Simulation summary

atomic O adsorbed on Ru(10-15) precovered with 5.9 O per nm², 1.69 nm² cell
functional: RPBE//rev-vdW-DF2
remark: the same calculation in rev-vdW-DF2 missed its lab check on clean surfaces; the search may have missed a lower arrangement of the layer; the clean surface's cell may differ in width
ΔΔE_ads vs. clean surface (positive = weaker binding): 0.87 eV

BH2 adsorbed on the Mo(110) surface precovered with 1.7 × 10^14 (CH3)3CN/cm², 1.75 nm² of surface per periodic cell
functional: RPBE//rev-vdW-DF2
remark: the same calculation in rev-vdW-DF2 missed its lab check on clean surfaces; the clean surface's cell may differ in width
ΔΔE_ads vs. clean surface (positive = weaker binding): -0.07 eV

NH3* on Rh(111) at an acac precoverage of 1.9 nm⁻², 1.57 nm² cell, acac: acetylacetonate
functional: r2SCAN+rVV10//rev-vdW-DF2
remark: the same calculation in rev-vdW-DF2 missed its lab check on clean surfaces; the slab's lower magnetic state isn't used; the clean surface's cell may differ in width
ΔΔE_ads vs. clean surface (positive = weaker binding): -0.14 eV

adsorbed C2 on Al3Sc(111) (mixed Al/Sc termination, Al precoverage 13.8 nm⁻²), 1.16 nm² of surface per periodic cell
functional: RPBE//rev-vdW-DF2
remark: the same calculation in rev-vdW-DF2 missed its lab check on clean surfaces; the surface itself rearranges
ΔΔE_ads vs. clean surface (positive = weaker binding): 0.63 eV

Ru(tmm)(CO)3 adsorbed on Al-terminated RuAl(100) precovered with 14.9 Al per nm², 1.61 nm² cell, tmm: trimethylenemethane
functional: r2SCAN+rVV10//rev-vdW-DF2
remark: the same calculation in rev-vdW-DF2 missed its lab check on clean surfaces; the surface itself rearranges; an adsorbed state may be short-lived; the layer is metastable; it binds differently on the clean surface
ΔΔE_ads vs. clean surface (positive = weaker binding): -0.49 eV

SiH3 adsorbed on the Ni/Si-terminated (111) surface of NiSi at an acetylacetonate precoverage of 1.9 nm⁻², 1.54 nm² cell, acac: acetylacetonate
functional: rev-vdW-DF2
remark: this method missed its lab check on clean surfaces; the clean surface's cell may differ in width
ΔΔE_ads vs. clean surface (positive = weaker binding): 0.12 eV

SiH3SiH2SiH2 on Si-terminated CoSi2(111) with 6.3 preadsorbed CH2CHCH2 per nm², 1.12 nm² of surface per periodic cell
functional: RPBE//rev-vdW-DF2
remark: the same calculation in rev-vdW-DF2 missed its lab check on clean surfaces; the surface itself rearranges; the layer rearranges into a higher form than its reference, and a lower one may exist; an adsorbed state may be short-lived; a pose with a barely broken bond is lower; the search may have missed a lower arrangement of the layer
ΔΔE_ads vs. clean surface (positive = weaker binding): 2.56 eV

Cl-precovered (5.5 nm⁻²), Al-terminated θ-CuAl2(001) with adsorbed CuCl, 1.46 nm² of surface per periodic cell
functional: optB88-vdW//rev-vdW-DF2
remark: the same calculation in rev-vdW-DF2 missed its lab check on clean surfaces; the layer rearranges into a higher form than its reference, and a lower one may exist; an adsorbed state may be short-lived
ΔΔE_ads vs. clean surface (positive = weaker binding): 0.62 eV